{"compound": "Mg3RuPd2InPb2", "space_group": "Amm2", "system": "in the unit cell of Mg3RuPd2InGe2", "method": "hybrid DFT (HSE06)", "calculated band gap [eV]": 0.0}
{"compound": "V3Te2Se4", "space_group": "Cm", "system": "ε_[010] = -1%, uniaxial", "method": "optB88-vdW", "density of states within about 0.2 eV of the Fermi level [states/eV per atom]": 0.567}
{"compound": "Sn4BiAs2", "space_group": "P1", "method": "hybrid DFT (HSE06)", "energy of formation [eV/atom]": 0.0}
{"compound": "Sc2HfZr3Zn6", "space_group": "I4mm", "system": "+1% biaxial strain parallel to (001)", "method": "r2SCAN+SOC", "calculated band gap [eV]": 0.0}
{"compound": "Al7P4As3", "space_group": "R3m", "method": "MACE-MPA-0 (machine-learned potential)", "bulk modulus [GPa]": 90}
{"compound": "Cs2LiCoC6N6", "space_group": "Fm-3m", "method": "hybrid DFT (HSE06)", "calculated band gap [eV]": 6.7}
{"compound": "UPd5Al2", "space_group": "I4/mmm", "system": "+2.25% biaxial strain parallel to (110)", "method": "MACE-MPA-0 (machine-learned potential)", "energy relative to the unstrained cell [meV/atom]": 7.293, "mean in-plane stress, positive in tension [GPa]": 3.336}
{"compound": "TaNbFe", "space_group": "Fmmm", "method": "rev-vdW-DF2", "density of states within about 0.2 eV of the Fermi level [states/eV per atom]": 1.068}
{"compound": "Ge2SnS2Te", "space_group": "P-3m1", "method": "PET-OMAD-S (machine-learned potential)", "bulk modulus [GPa]": 60}
{"compound": "CsZn2I5", "space_group": "C2", "method": "HSE12+SOC", "mean electron mass [m_e]": 0.36}
{"compound": "Co2Ni2SnGe", "space_group": "Pmc21", "method": "DFT (PBEsol)", "net moment [μB/atom]": 0.1}
{"compound": "Ga3AlSe2S2", "space_group": "P3m1", "system": "ε_[1-100] = +1.2%, uniaxial", "method": "HSE06+D3", "calculated smallest direct gap [eV]": 2.462, "hole mass (harmonic mean over directions) [m_e]": 0.527, "energy relative to the unstrained cell [meV/atom]": 1.018, "uniaxial stress, positive in tension [GPa]": 1.162}
{"compound": "CaMoN2", "space_group": "Pmmn", "method": "hybrid DFT (HSE06)", "calculated band gap [eV]": 0.0}
{"compound": "Ru3Ni", "space_group": "Pmm2", "system": "(001)-plane biaxial strain: +1.5%, cell clamped out of plane", "method": "WC", "density of states within about 0.2 eV of the Fermi level [states/eV per atom]": 1.062, "mean Fermi velocity [10⁵ m/s]": 3.432}
{"compound": "NbRh2Al", "space_group": "Fm-3m", "method": "BLYP", "energy of formation [eV/atom]": -0.7}
{"compound": "HfVCSi", "space_group": "R3m", "method": "DFT (r2SCAN)", "density of states within about 0.2 eV of the Fermi level [states/eV per atom]": 0.493, "mean Fermi velocity [10⁵ m/s]": 3.655, "spin polarisation near the Fermi level [%]": 7.44, "largest spin moment on one atom [μB]": 0.824}
{"compound": "Co2AgCu3", "space_group": "P4/mmm", "system": "in the unit cell of Pt2AgCu3", "method": "DFT (r2SCAN)", "net moment [μB/atom]": 0.6}
{"compound": "VS3", "space_group": "Cmcm", "system": "at 1 gigapascals", "method": "r2SCAN+D3(BJ)", "volume [Å³/atom]": 16}
{"compound": "rock salt GaTe", "space_group": "Fm-3m", "system": "ε_[110] = +1%, uniaxial", "method": "DFT (LDA)", "density of states within about 0.2 eV of the Fermi level [states/eV per atom]": 0.413, "mean Fermi velocity [10⁵ m/s]": 11.12, "energy relative to the unstrained cell [meV/atom]": 0.362, "uniaxial stress, positive in tension [GPa]": 0.527}
{"compound": "UMn2", "space_group": "Imma", "method": "PBEsol+SOC", "density of states within about 0.2 eV of the Fermi level [states/eV per atom]": 1.623}
{"compound": "KZnBi", "space_group": "P4/nmm", "method": "DFT (r2SCAN)", "volume [Å³/atom]": 31}
{"compound": "C4H8CuN2O4", "space_group": "P21/c", "system": "at 6 gigapascals", "method": "r2SCAN+rVV10", "largest spin moment on one atom [μB]": 0.642}
{"compound": "TiW2NiSi4", "space_group": "Pm", "method": "DFT (PBEsol)", "remark": "without LO-TO splitting", "top optical phonon [cm-1]": 452}
{"compound": "CaMg2CdTe3Se", "space_group": "P1", "method": "hybrid DFT (HSE06)", "density [g/cm³]": 4.944, "mean distance to the nearest neighbour [Å]": 2.805, "lattice constant a [Å]": 7.298, "lattice constant b [Å]": 7.304, "lattice constant c [Å]": 8.720}
{"compound": "Hf3C2Sb", "space_group": "P63/mmc", "system": "-1.5% biaxial strain parallel to (0001)", "method": "DFT (r2SCAN)", "volume [Å³/atom]": 15}
{"compound": "Nb2WCo4Ag", "space_group": "Pmmm", "method": "rev-vdW-DF2", "density of states within about 0.2 eV of the Fermi level [states/eV per atom]": 0.944}
{"compound": "Rb2MgCdF6", "space_group": "Fm-3m", "system": "+2% biaxial strain in the (001) plane, other dimensions held", "method": "hybrid DFT (HSE06)", "calculated smallest direct gap [eV]": 7.053, "energy relative to the unstrained cell [meV/atom]": 4.678, "mean in-plane stress, positive in tension [GPa]": 2.796}
{"compound": "A15 V3Pt", "space_group": "Pm-3n", "method": "WC", "energy of formation [eV/atom]": -0.4}
{"compound": "Mn6SiGeC2", "space_group": "I-42m", "system": "+3% biaxial strain in the (001) plane", "method": "r2SCAN+rVV10", "calculated band gap [eV]": 0.0}
{"compound": "γ-Nb5Si3", "method": "DFT (PBEsol)", "density of states within about 0.4 eV of the Fermi level [states/eV per atom]": 0.695}
{"compound": "GaVO4", "space_group": "C2/m", "method": "DFT (PBEsol)", "remark": "doubtful", "mean electron mass [m_e]": 1.64}
{"compound": "NbRuCoPt", "space_group": "Pmmm", "method": "PET-OMat-S (machine-learned potential)", "volume [Å³/atom]": 14}